DFT results

Formula & Space group & System & Functional & Result \\
\hline
Hg3ZnSeTe3 & Pmm2 & +2.4% biaxial strain in the (001) plane & r2SCAN & lowest optical phonon frequency at Γ (imaginary shown as negative) 19.64 1/cm \\
InAl7N5As3 & Pm & - & HSE06 & enthalpy of formation -0.60 eV atom⁻¹ \\
H1 Rb1 S1 & P2$_1$/m, No. 11 & biaxially strained by -0.75% in the (010) plane & r2SCAN & maximum first-shell S–neighbour separation r$_{max}$ 1.344 Å \\
La2 Mn2 O3 S2 & I4/mmm, No. 139 & at the lattice parameters of La$_2$Fe$_2$O$_3$S$_2$ & rev-vdW-DF2+SOC & mean density of states in a window of roughly ±0.2 eV centred on E$_F$ 0.452 states/eV per atom; largest local spin magnetic moment μ$_{spin}$ 3.788 μ_B; maximum magnitude of the site-projected orbital moment 0.017 μ_B \\
ZnCdTe2 & Pmc21 & - & HSE06 & calculated smallest direct gap 1.818 eV \\
Ti2Si3C5 & I-4m2 & - & MACE-MPA-0 (machine-learned potential) & lowest optical phonon frequency at Γ (imaginary shown as negative) 107.3 1/cm \\
Hg4 S1 Se1 Te2 & I$\bar{4}$2m, No. 121 & - & PBEsol & bulk elastic modulus 48 GPa \\
Li5 O4 Tl1 & P2/m, No. 10 & - & HSE06 & calculated smallest direct gap 3.559 eV \\